Formula  Symmetry  Case  Theory  DOS near EF (about ±0.4 eV) [states/eV per atom]
AlPtMo5Ti  Pmm2, orthorhombic  neutral Ti-on-Al antisite defect, cell size N_atoms = 32  HSE  0.694